crystal  system  functional  remark  result
amorphous In-Ga-Zn oxide (In:Ga:Zn = 4:1:1)  O atom (bonded to 3 In and 1 Ga; 3.10 Å from the defect) at an O vacancy holding two H (charge +2; as one H on metal and a hydroxyl; the missing O was bonded to 3 In and 1 Zn; nearest metals In at 2.1 Å, In at 2.3 Å, Zn at 2.3 Å, In at 2.6 Å and Ga at 3.3 Å)  LAK on r2SCAN geometries  such values missed their lab check; a learned potential made the glass  quadrupole coupling C_Q of ¹⁷O 2.72 MHz
amorphous multicomponent oxide with In, Ga and Zn cations in a mole ratio of 1:3:6  O atom (bonded to 1 Ga and 3 Zn; 3.62 Å from the defect) at an O vacancy (charge +2; the missing O was bonded to 1 Ga and 3 Zn; nearest metals Zn at 2.3 Å, Zn at 2.5 Å, Zn at 2.6 Å, Ga at 2.8 Å and Zn at 3.2 Å)  HSE06 on r2SCAN geometries  such values missed their lab check; a learned potential made the glass; includes a lasting rearrangement of the glass  quadrupole coupling C_Q of ¹⁷O 1.91 MHz
In-Ga-O in the amorphous phase (In:Ga at. ratio 1:1)  O atom (bonded to 2 In and 1 Ga; 3.98 Å from the defect) at an O vacancy holding one H (charge -1; as H on metal; the missing O was bonded to 1 In and 2 Ga; nearest metals Ga at 1.6 Å, Ga at 1.6 Å, In at 2.3 Å, In at 3.4 Å and Ga at 3.6 Å)  r²SCAN  such values missed their lab check; a learned potential made the glass; metals trap two of the electrons, and in HSE06 such forms are almost never as stable as charge +1  quadrupole coupling C_Q of ¹⁷O 5.85 MHz; field-gradient asymmetry η 0.38
In-Ga-O in the amorphous phase (In:Ga at. ratio 1:5)  O atom (bonded to 3 Ga at 1.88 to 1.91 Å) (the lower in coupling of 2 such), quenched sample no. 5, free of defects  r²SCAN  such values missed their lab check; a learned potential made the glass  quadrupole coupling C_Q of ¹⁷O 5.84 MHz; field-gradient asymmetry η 0.21